| Compound | Space group | System | Functional | Remark | Result |
|---|---|---|---|---|---|
| cubic BN | F-43m | point defect C_N, with the pure elements as reservoirs | r2SCAN with HSE06 band edges | not checked against measurements | defect formation energy with E_F halfway between the VBM and CBM 3.21 eV; favored charge state for the Fermi level at the gap center -1 e |
| 2H-WSe2 | - | point defect Fe_i, with the pure elements as reservoirs | rev-vdW-DF2 with HSE06 band edges | a lower state may be missing; not checked against measurements | defect formation energy with E_F halfway between the VBM and CBM 2.66 eV; favored charge state for the Fermi level at the gap center 1 e |
| wurtzite InN | - | point defect Cu_i, with the pure elements as reservoirs | HSE06 hybrid DFT | an unsure finite-size correction; a lower state may be missing; not checked against measurements | defect formation energy with E_F halfway between the VBM and CBM 1.21 eV; favored charge state for the Fermi level at the gap center 1 e; ΔE_f(q = +1) with the Fermi energy at the VBM 0.87 eV |
| rhombohedral YOF | R-3m | In on Y's site, with the pure elements as reservoirs | HSE06 hybrid DFT | a hybrid suits this metal reservoir poorly; not checked against measurements | defect formation energy with E_F halfway between the VBM and CBM 6.26 eV; favored charge state for the Fermi level at the gap center 0.00 e; ΔE_f(q = 0) with the Fermi energy at the VBM 6.26 eV; ΔE_f(q = -2) with the Fermi energy at the VBM 16.18 eV |
| rhombohedral ordered PbZr0.5Ti0.5O3 | R3m | point defect Cr_i, with the pure elements as reservoirs | rev-vdW-DF2 with HSE06 band edges | a lower state may be missing; not checked against measurements | defect formation energy with E_F halfway between the VBM and CBM 0.34 eV; favored charge state for the Fermi level at the gap center 2 e |
| zinc-blende InP | F-43m | interstitial Au, with the pure elements as reservoirs | rev-vdW-DF2 with HSE06 band edges | a lower state may be missing; not checked against measurements | defect formation energy with E_F halfway between the VBM and CBM 1.82 eV; favored charge state for the Fermi level at the gap center 1 e |
| beta-Si3N4 | - | point defect Al_Si, with the pure elements as reservoirs | r2SCAN with HSE06 band edges | not checked against measurements | defect formation energy with E_F halfway between the VBM and CBM -0.60 eV; favored charge state for the Fermi level at the gap center -1 e |
| hexagonal CdSe | - | point defect Co_Cd, with the pure elements as reservoirs | r2SCAN+rVV10 with HSE06 band edges | not checked against measurements | defect formation energy with E_F halfway between the VBM and CBM 1.06 eV; favored charge state for the Fermi level at the gap center 0.00 e |